Computed values

Calculations on the (110) surface of AlMoO₆Sr₂ in I4/mmm (a half layer of Sr₂O₂ termination above AlMoO₄ and Sr₂O₂, from the bulk band edges) with r2SCAN+U yield an electron affinity of 1.6 eV.

Calculations on the (001) surface of C14H10AgN5O3S2 in P2/c (ending in O over AgNO and, on the other side, ending in H over N) with r2SCAN+rVV10 yield a mean surface energy of 0.42 J/m², a filled surface states above valence top of 0.34 eV and a mean tensile surface stress averaged over directions of 0.1 N/m.

With DFT (r2SCAN), we obtain for a neutral tellurium-site vacancy in GeO₆SrTe in P312 (under tellurium-rich conditions) a unrelaxed formation energy of 13.84 eV and a change of net moment of 0.0 μB.

With DFT (r2SCAN), we obtain for the (001) surface of B₂CNdRh₂ in I4/mmm (NdC termination above B) a work function of 3.1 eV.